Computed values

Ca2SnO4 in Cmce; r2SCAN meta-GGA; Sn 5s electron count per atom (filled states): 0.7; centroid of the occupied Sn 5s PDOS (E_VBM = 0): -6.30 eV; Sn 5p electron count per atom (filled states): 0.9; centroid of the occupied Sn 5p PDOS (E_VBM = 0): -3.35 eV; O 2p electron count per atom (filled states): 5.2; centroid of the occupied O 2p PDOS (E_VBM = 0): -1.42 eV